Computed values

compound, symmetry, case, functional, remark, result
rhombohedral MoV₄(0001) slab, R-3m, film 4.3 angstroms in thickness, HSE06, doubtful: it includes the strain energy of another functional's geometry, E_surf 2.88 J m-2
orthorhombic MoTiW₂Te₈, Pmm2, "neutral copper interstitial (Cuᵢ), 24 atoms/cell", rVV10, -, DOS within ~0.4 eV of E_F 0.361 states/eV per atom